HSE06 with spin-orbit coupling run on monoclinic SiTeS in P21/c, no. 14 finished: theoretical VBM–CBM gap = 2.47 eV
HSE06 hybrid DFT run on defect chalcopyrite ZnGa2S4 finished: theoretical VBM–CBM gap = 3.54 eV